Formula; Symmetry; Functional; Remark; Result
ErHfZnSi2; P4/nmm; DFT-r2SCAN; 4f moments left out; total magnetic moment per atom 0.00 Bohr magnetons per atom
SrMn2Ge; P63/mmc; DFT-r2SCAN; -; volume 23.1 Å³ per atom